[r2SCAN] LuPt2Si (101) surface (Pnma): E_vac − EF = 3.36 eV
[r2SCAN] ZrTaN3 (100) surface (Pnma): IP = 5.67 eV
[r2SCAN] Mo3Re2C (P4132), (310) surface: E_vac − EF = 4.65 eV
[r2SCAN] Hf5Sn2N3 (R-3m): formation energy per atom = -1.25 eV/atom
[an estimate of Ce³⁺'s light (r2SCAN+U ΔSCF and a learned potential's force constants)] LuYO2(O2) (Cm): estimated Ce³⁺ Stokes shift = 0.44 eV, est. emission FWHM per band (Ce³⁺ doublet, 300 K) = 305 meV
[r2SCAN] Fe3Ni2 (105) surface (I4/mmm): surface formation energy = 2.33 J/m²
[r2SCAN+rVV10] Zr2Be17 (R-3m), (10-10) surface: surface formation energy = 2.96 J/m²
[HSE06] NbBO4 (I41/amd): computed minimum direct band gap = 4.27 eV, computed SOC-corrected band gap = 4.24 eV
[r2SCAN] Tl2CdTe2 (P21/c): cell volume per atom = 34.9 Å³ per atom
[r2SCAN] Ru3Ir (P63/mmc): computed energy gap = 0.00 eV
[r2SCAN] Hf5O2 (C2/c): formation energy per atom = -1.64 eV/atom
[r2SCAN+rVV10] AgInTe2 (I-42d): formation energy per atom = -0.33 eV/atom [experiment: formation enthalpy = -123 kJ/mol]
[r2SCAN] Ca4CrN4 (Pnma): magnetization M = 0.00 μB per atom
[a hydrogen-like model (on r2SCAN+rVV10's band mass)] BiInTe3 (P21/m), Si on Bi's site (remark: a hydrogen-like estimate): depth of the defect donor level from the conduction band edge (HSE06 hybrid functional) = 0.01 eV, HSE06 trap depth of the deepest defect level, relative to the nearest band edge = 0.01 eV
[r2SCAN+rVV10] PbLa2Br2 (0001) surface (P-3m1): surface formation energy = 0.12 J/m²
[r2SCAN] CoNi47Ge16 (I4/mmm): bulk modulus B = 214 GPa
[r2SCAN, from the Fermi surface] MnFeGa (P63/mmc): direction-averaged plasma frequency = 4.97 eV
[B3LYP] Lu7Bi8RuO32 (P1): cell volume per atom = 13.9 Å³ per atom
[HSE06] Cd4MnSeS4 (I-4): computed energy gap = 1.89 eV
[r2SCAN] Ti4Ta2C5F (C2/m): formation energy per atom = -1.20 eV/atom
[r2SCAN] Ag4Hg3Sn2Se9 (P1) (remark: without LO-TO splitting): highest Γ-point phonon frequency = 231 cm^-1
[r2SCAN] AgHg2InSe4 (31-3) surface (Cm): surface formation energy = 0.24 J/m²
[r2SCAN+U] FeAlF5 (Immm): formation energy per atom = -3.29 eV/atom
[r2SCAN+rVV10] RbSb2Se4 (P-1): ρ = 5.08 g/cc, signed distance to the hull of all other phases (positive above) = -15 meV atom⁻¹, cohesion energy = 3.04 eV/atom